First-principles data

[PBEsol+DMFT] ZnBi2MnO6 (space group R3, #146), neutral O-site vacancy (V_O) (3-fold site), 30-atom host supercell: largest lasting moment of a d shell in the paramagnet = 3.587 μB, largest instantaneous moment of a d shell = 3.728 μB
[BLYP] ordered In0.5Al0.5P0.5Sb0.5 (space group P3m1, #156): formation energy = -0.30 eV/atom